Simulation summary

When PtCo₂NiSi₈ (R3m) is calculated with PET-OMat-S (machine-learned potential), the V/N is 13.8 Å^3/atom.

When WMoTe4 (P3m1) is calculated with rev-vdW-DF2, the V/N is 25.4 Å^3/atom.

When W2MoGeSi5 (Cm) is calculated with PBEsol, the V/N is 13.6 Å^3/atom.

We ran PBEsol on Ru₂N (R3̄m) and found that its V/N is 10.8 Å^3/atom.

We ran PBE on Hf₂Ti₃Ni₃Ga (P6₃/mcm) and found that its V/N is 16.0 Å^3/atom.

We ran BLYP on ordered CdSe₀.₅Te₀.₅ (R3m) and found that its V/N is 35.1 Å^3/atom.

We ran r2SCAN+rVV10 on YSeH (P-6m2) (+2.4% uniaxial strain along [11-20]) and found that its V/N is 16.8 Å^3/atom.

When TaMoSe₃Te (P3m1) is calculated with optB88-vdW, the V/N is 23.7 Å^3/atom.